{"compound": "ZnAg₂CuY₄", "space_group": "R-3m", "method": "r2SCAN meta-GGA", "shear modulus [GPa]": 33.0, "Young's modulus [GPa]": 85.8, "Poisson ratio": 0.30, "density [g/cm³]": 6.37, "hydrostatic bulk modulus [GPa]": 71.1, "universal anisotropy index": 0.12}
{"compound": "IrEu₃O₇", "space_group": "Cmcm", "system": "Eu-151 Mossbauer data", "method": "r2SCAN meta-GGA", "mean isomer shift against EuF3 [mm/s]": -0.2}
{"compound": "Pt₆RhNi", "space_group": "P4/mmm", "method": "r2SCAN meta-GGA", "reflectance (450 nm) [%]": 72, "reflectance (550 nm) [%]": 75, "reflectance (633 nm) [%]": 75, "reflectance (650 nm) [%]": 74}
{"compound": "HfSc₂Y", "space_group": "C2/m", "method": "r2SCAN meta-GGA", "resistivity times mean free path along worst axis [×10⁻¹⁶ Ω m²]": 42.4}
{"compound": "Co₂VTi₃", "space_group": "P4/mmm", "method": "r2SCAN meta-GGA", "electrons per atom (filled shells, Ti 3d)": 3.0, "band centre from the Fermi level (filled shells, Ti 3d) [eV]": -1.87, "electrons per atom (filled shells, V 3d)": 4.0, "band centre from the Fermi level (filled shells, V 3d) [eV]": -1.21, "electrons per atom (filled shells, Co 3d)": 7.8, "band centre from the Fermi level (filled shells, Co 3d) [eV]": -2.47}
{"compound": "VCoPt2", "space_group": "P4/mmm", "method": "r2SCAN meta-GGA", "colour CIELAB (L*)": 85, "colour CIELAB (a*)": 0.00, "colour CIELAB (b*)": 1, "colour CIELAB (C*)": 1}
{"compound": "HfTiPd", "space_group": "P4/mmm", "method": "r2SCAN meta-GGA", "absorption of a small sphere in water (400 to 700 nm) [μm²/μm³]": 13, "absorption of a small sphere in water (700 to 1350 nm) [μm²/μm³]": 4.1}
{"compound": "Cs2Li2GeO4", "space_group": "P-1", "method": "r2SCAN with spin–orbit coupling", "r2SCAN gap with the coupling [eV]": 4.39}